Calculated properties

## hexagonal lanthanum sesquioxide, Si-N pair (Si_La–N_O), charge +1, spin 1/2, on the O site with 6 La at a mean 2.73 Å, about Cs symmetry, nucleus: La with 6 O at 2.39 to 2.73 Å and 1 N at 2.41 Å, 2.41 Å from the atom with the most spin
DD-PBE0 on HSE06 geometries results
remark: this charge is never the stable one; the isotropic part lacks core polarization
isotropic part of the ¹³⁹La hyperfine tensor: 278 MHz
anisotropic HF constant b of ¹³⁹La (defined by A∥ = a + 2b): 64.0 MHz

## perovskite SrHfO3 with 2 In for Hf and 1 O vacancy in 8 formula units, lowest arrangement found, stress-free, space group Pm, pseudocubic axes a ≤ b ≤ c, single domain at 0 K and fixed strain
LDA results
remark: not checked against measurements
effective k value along a over ±1 MV/cm: 25.8
induced polarization P_ind (1 MV/cm, E ∥ a): 2.20 μC cm⁻²
energy-storage density W at E = 1 MV/cm (E ∥ a): 1.10 J/cm³

## a 4-atom Sn cluster on monolayer MoTe2, lowest form found, unreacted with the surface
HSE06+D3(BJ)//r²SCAN+rVV10 results
remark: the same calculation in r2SCAN+rVV10 missed its lab check
island binding energy per atom with respect to well-separated adatoms (> 0 if bound): 1.28 eV
cohesive energy per atom of the adsorbed cluster, including its bonding to the surface, vs. free atoms (positive = bound): 2.72 eV
fragmentation energy into adsorbed clusters of 2 and 2 atoms: 1.90 eV

## quartz (silicon(IV) oxide) (space group P3221, trigonal), K-C pair (K_i–C_O), charge +1, spin 1, about C1 symmetry, nucleus: Si with 3 O at 1.59 to 1.63 Å and 1 C at 1.82 Å, 1.82 Å from the atom with the most spin
HSE06 results
remark: the isotropic part lacks core polarization
isotropic hyperfine constant a(²⁹Si): 30.8 MHz
anisotropic part b of the silicon-29 hyperfine interaction (where A∥ = a + 2b): 1.58 MHz

## cubic gallium monophosphide, H-Mg pair (H_i–Mg_Ga), charge 0, atom: P with 1 H at 1.41 Å and 3 Ga at 2.37 to 2.38 Å, 1.4 Å from the defect
r²SCAN ΔSCF results
remark: such values missed their lab check, which had only other elements; one k-point can split like atoms by about 0.3 eV
P 2p XPS chemical shift relative to the defect-free host: 0.81 eV
P 2p BE shift due to initial-state effects, relative to the perfect lattice: 0.59 eV
final-state term of the P 2p CLS (referenced to the defect-free bulk): 0.22 eV

## tetragonal SrTiO3 (space group I4/mcm), Hg on Ti's site, net spin 1 μB at charge -1 and 0 μB at charge -2
DD-r²SCAN results
remark: one charge is never the lowest (negative U); depends on the cell's size; may include a distortion of the host itself; such values missed their lab check
E_em^vert (e⁻ capture, initial q = -1): 1.43 eV
vertical optical transition energy for electron ionization at q = -2: 3.49 eV
vertical luminescence energy for valence-band hole capture, initial defect charge -2: 0.26 eV
vertical photoionisation energy for hole release from charge state -1: 2.32 eV

## the reaction Rh(EtCp)(chd)* → Rh(chd)* + (EtCp)* on Rh(100), chd: 1,3-cyclohexadiene
r²SCAN+rVV10//rev-vdW-DF2 results
remark: the same calculation in rev-vdW-DF2 missed its lab check; the path may rise further; only an estimate, as no saddle converged
barrier height from the adsorbed reactant to the transition state: 0.16 eV
saddle-point energy with respect to the gaseous reactant: -2.17 eV

## indium gallium oxide (amorphous, 2 In per 1 Ga), Ga atom (bonded to 4 O; 3.54 Å from the defect) at interstitial H (charge -1; as a hydroxyl; nearest metals Ga at 2.4 Å, In at 2.7 Å, In at 2.8 Å, Ga at 2.8 Å and In at 3.0 Å)
r2SCAN results
remark: such values missed their lab check; a learned potential made the glass; it may ionize in a larger cell; metals trap two of the electrons, and in HSE06 such forms are almost never as stable as charge +1
⁷¹Ga quadrupole coupling C_Q (eQV_zz/h): 27.9 MHz
EFG asymmetry parameter η: 0.47

## gas-phase proton-transfer reaction VCl4 + CH3OH → V(CH3O)Cl3 + HCl
ωB97M-V//ωB97X-D3(BJ) results
remark: this method missed its lab check on activation energies
enthalpy of activation at 298 K (doublet pathway, from separated reactants): 15.7 kJ mol⁻¹

## cubic yttrium sesquioxide (space group Ia-3, cubic), Si incorporated on the Y sublattice (Si_Y), on the Y site with 6 O neighbours at a mean 2.28 Å, net spin 0 μB at charge -1 and 1 μB at charge -2, in a metastable form at charge -1
r2SCAN results
remark: it has rearranged away from the named sites; such values missed their lab check
lattice relaxation energy in charge state -1, starting from the relaxed structure of charge state -2: 0.99 eV
Huang–Rhys factor for lattice relaxation after the charge-state change -2 → -1, evaluated in charge state -1: 26
effective mode energy in charge state -1, one-dimensional -1/-2 configuration coordinate: 32 meV
lattice relaxation energy in charge state -2, starting from the relaxed structure of charge state -1: 0.98 eV
Huang–Rhys factor for lattice relaxation after the charge-state change -1 → -2, evaluated in charge state -2: 25
effective mode energy in charge state -2, one-dimensional -1/-2 configuration coordinate: 32 meV

## amorphous In-Ga-Zn oxide (In:Ga:Zn = 2:3:1), Ga atom (bonded to 5 O; to 4 O without the defect; 2.77 Å from the defect) at an O vacancy holding two H (charge +2; as one H on metal and a hydroxyl; the missing O was bonded to 1 In and 2 Ga; nearest metals Ga at 1.9 Å, In at 1.9 Å, Ga at 3.1 Å, Ga at 3.2 Å and Ga at 3.6 Å)
r2SCAN results
remark: such values missed their lab check; a learned potential made the glass; includes a lasting rearrangement of the glass
⁷¹Ga quadrupole coupling C_Q (eQV_zz/h): -8.2 MHz
EFG asymmetry parameter η: 0.54

## wurtzite aluminium nitride, Mo incorporated on the Al sublattice (Mo_Al), charge -1, spin 2, about C1 symmetry, nucleus: N with 3 Al at 1.86 Å and 1 Mo at 2.12 Å, 2.12 Å from the atom with the most spin
DD-PBE0 on HSE06 geometries results
¹⁴N Fermi contact hyperfine constant: -1.64 MHz
dipolar hyperfine coupling T of ¹⁴N (A∥ = A_iso + 2T): -0.77 MHz
¹⁴N nuclear quadrupole coupling constant: 0.63 MHz
integrated spin magnetization in the atom's Voronoi volume: 0.124 electrons

## Fe at the Σ3 (112)[1-10] symmetric tilt grain boundary of bcc Mo, one solute atom per 0.73 nm²
r2SCAN results
remark: not checked against measurements
solute segregation energy at the fracture surface, lowest-energy site of both surfaces, relative to a substitutional site in bulk Mo (negative means attraction to the surface): -0.53 eV

## P-doped InGaZnO4 (R3m, 11.1% of In sites substituted, 1.4×10²¹ cm⁻³), crystal with Ga and Zn in separate layers, periodic array of neutral dopants, at the undoped r2SCAN lattice, site symmetry m, no spin-orbit coupling
HSE06 on r²SCAN geometries results
remark: not checked against measurements; another form is close in energy, and other methods may prefer it
calculated doped-supercell band gap (filled to empty bands, sampled k-points): 1.733 eV

## amorphous In-Ga-Zn-O (In:Ga:Zn = 4:1:1), Zn atom (bonded to 4 O; 2.89 Å from the defect) at an O vacancy holding one H (charge -1; as H on metal; the missing O was bonded to 2 In, 1 Ga and 1 Zn; nearest metals In at 1.7 Å, Ga at 1.8 Å, Zn at 2.3 Å, In at 2.5 Å and Zn at 3.8 Å)
r2SCAN results
remark: such values missed their lab check; a learned potential made the glass; metals trap two of the electrons, and in HSE06 such forms are almost never as stable as charge +1
C_Q (e²qQ/h) of ⁶⁷Zn: -23.1 MHz
EFG asymmetry parameter η: 0.69

## diamond (carbon), O-N pair (O_C–N_C), charge 0, spin 1/2, about Cs symmetry, nucleus: C with 3 C at 1.47 to 1.49 Å, with the most spin
r²SCAN on HSE06 geometries results
remark: in a test radical the isotropic part was over 25% off the all-electron value
¹³C Fermi contact term a: 221 MHz
dipolar part of the ¹³C hyperfine interaction, (A∥ − A_iso)/2: 79.4 MHz

## reaction NiCp2* → Ni(cyclo[CCHCHCHCH])(Cp)* + H* on Ni/Si-terminated NiSi(010) (axes b < a < c)
r²SCAN+rVV10//rev-vdW-DF2 results
remark: this method puts whole depositions too far uphill; an adsorbate's ring lies on the surface, and has nearly left its metal
ΔE_rxn (species adsorbed separately): -1.99 eV

## solid MgF2 (space group P42/mnm), etch reaction MgF2(s) + Hdmae(g) → MgF(dmae)(g) + HF(g) (dmae = 2-dimethylaminoethoxide)
rev-vdW-DF2//r²SCAN+rVV10 results
remark: only r2SCAN+rVV10 has a lab check's verdict
net reaction energy per atom removed: 3.71 eV

## bare (101) surface of anatase TiO2, C atom (in C4F6; bonded to 2 F and 2 C; one of 2 alike) of reacted hexafluorobutadiene (rearranged), coverage 0.86 per nm²
PBEsol ΔSCF on r²SCAN+rVV10 geometries results
remark: its lab check passed, but had no case like this; other products may be lower
E_B(C 1s) (adsorbate-free surface E_vac = 0, calibrated to one experimental line): 296.17 eV

## β-Si3N4(10-10) surface with NH2 and NH densities of 4.5 and 4.5 per nm², after 6.0 HF per nm² were adsorbed, 1.32 nm² cell
r²SCAN+rVV10 results
N_broken (back bonds, per cell): 0

## dinickel silicide (space group Pnma, orthorhombic), rhenium impurity atoms dissolved, rich limits set by the pure elements or spontaneous vacancies, ignoring other compounds
RPBE on r²SCAN geometries results
remark: the same calculation in r2SCAN missed its lab check
equilibrium activation energy for diffusion by the Ni vacancy mechanism, relative to its most stable site (Ni-rich limit): 2.69 eV
activation energy for Ni-vacancy-mediated diffusion at equilibrium under Si-rich conditions, referenced to the most stable site: 1.92 eV

## polar orthorhombic (Pca21) Hf0.5Zr0.5O2, (101) film at +3% biaxial strain, one quasi-random Hf16Zr16O64 cell, uniform polarization reversal through the tetragonal structure
r2SCAN results
remark: not checked against measurements; the tetragonal structure is distorted
half the switched polarization along c: 38.5 μC cm⁻²

## a free-standing (100) film of 6 cation layers cut from polar orthorhombic (Pca21) Hf0.5Zr0.5O2, polar axis c, Hf and Zr in alternate planes, 1×2 cell, bare, doped with 2 Lu for Hf and 1 O vacancy per 51 Å² cell, dopants in the second cation layer at the face with the lower vacuum level before doping
r²SCAN+rVV10 results
remark: not checked against measurements; the doped film is only metastable
ΔE_sol for host + bixbyite Lu2O3 → Lu-doped host + monoclinic HfO2: 0.476 eV per Lu
Δ(ΔE_vac) on doping (higher minus lower vacuum-level face of the undoped film): -0.52 eV

## gallium zinc oxide (amorphous, 1 Ga per 5 Zn), Zn atom (bonded to 3 O; to 4 O without the defect; 2.42 Å from the defect) at an O vacancy holding one H (charge +1; as H on metal; the missing O was bonded to 1 Ga and 2 Zn; nearest metals Ga at 1.8 Å, Zn at 1.9 Å, Zn at 2.4 Å, Zn at 3.3 Å and Zn at 3.6 Å)
r2SCAN results
remark: such values missed their lab check; a learned potential made the glass
C_Q (e²qQ/h) of ⁶⁷Zn: -58.7 MHz
EFG asymmetry parameter η: 0.26

## 4H-SiC (space group P63mc), S on C's site next to interstitial O, 4H polytype, charge 0, on the C site with 4 Si at 1.89 Å, atom: S with 4 Si at 2.07 to 2.27 Å and 1 O at 2.29 Å, part of the defect
PBEsol ΔSCF on r²SCAN geometries results
remark: such values missed their lab check, which had only other elements
S 2p XPS chemical shift vs. S on the C site (q = +2): -1.57 eV

## interstitial O near the interface of Al2O3 on Al0.25Ga0.75N(0001), 5.9 Å into the Al0.25Ga0.75N from interface 1, the Ga face, (0001), of Al0.25Ga0.75N against Al2O3, bonded to 1 Al + 3 Ga at charge +2, bonded to 1 Al + 2 Ga at charge -2
HISS results
remark: one site in one model; includes a wider rearrangement of the stack; the defect moves or rebonds away from this site; the same calculation in HSE06 missed its lab check
+2/0 CTL relative to the Al0.25Ga0.75N VBM: 1.99 eV

## Ag at the coincidence interface of Cu(111) with two sheets of 2H-MoS2, substituting on the most compressed Cu site, one solute atom per 1.04 nm², matched at 19:12 surface cells, rotated by 6.6°, MoS2 strained by -0.2% and -0.2%
r²SCAN+rVV10 results
remark: not checked against measurements; an idealized interface, with no sites tried inside the MoS2
segregation energy relative to a substitutional site in bulk Cu (negative = favorable segregation): 0.09 eV

## amorphous In-Ga-Zn-O (In:Ga:Zn = 1:1:4), In atom (bonded to 5 O at 2.10 to 2.24 Å), defect-free, quenched sample 6
HSE06 on r²SCAN geometries results
remark: such values missed their lab check, which had only other elements; a learned potential made the glass
¹¹⁵In C_Q: -107 MHz

## the third transition state in the aqueous cleavage of the Si-N bond of SiF3-NHSiF3 (a cluster model of silicon nitride) by H3PO4, 3 further explicit waters, etchant at 1 mol/L, associative path; at this point: H transfer
B3LYP-D4/C-PCM results
Si-N bond distance (bond to the leaving group): 1.871 Å
imaginary-mode frequency ν_i (magnitude): 799 cm-1

## the gas-phase dissociative ionization e⁻ + Co(MeCp)(chd) → Co(MeCp) + chd⁺ + 2 e⁻, chd: 1,3-cyclohexadiene
ωB97M-V//ωB97X-D3(BJ) results
remark: not checked against measurements; the double hybrid and the other functionals disagree
thermodynamic threshold energy at 0 K: 10.27 eV

## alpha-quartz germanium(IV) oxide, H-F pair (H_i–F_O), charge 0, C1 symmetry, local vibrational mode: the highest of 3, mainly a stretch of Ge-H
r2SCAN results
kinetic energy distribution (KED) fraction for the H atom in the defect: 0.99
tilt of the defect H atom's oscillation direction away from the c-axis: 86 deg

## hydrolytic Si–Cl bond cleavage by aqueous acid (H3O⁺) in the Si(SiH3)3–Cl cluster model of halogen-etched Si, no further explicit waters, etchant at 1 mol/L, direct path with no adduct
PBE0-D3(BJ)/SMD//B3LYP-D4 results
remark: this method missed its lab check; with so few waters the barrier may be far off
Gibbs free energy barrier at 25 °C (largest rise from the reactants or any preceding minimum): 185.2 kJ mol⁻¹
log10 of the per-bond transition state theory rate in s⁻¹ at 25 °C in 1 M etchant: -19.6